DFT results

Crystal  Space group  System  Method  300 K Seebeck coefficient when doped to 1e+18 carriers per cubic centimeter [μV/K]  300 K Seebeck coefficient when doped to 1e+19 carriers per cubic centimeter [μV/K]  300 K Seebeck coefficient when doped to 1e+20 carriers per cubic centimeter [μV/K]  300 K Seebeck coefficient when doped to 1e+21 carriers per cubic centimeter [μV/K]
AgZn2InTe4  I-42m, #121  hole carriers  HSE06+SOC  414  238  104  28
tritin tetroxide  P42/mbc, #135  hole carriers  r2SCAN+SOC  633  436  245  89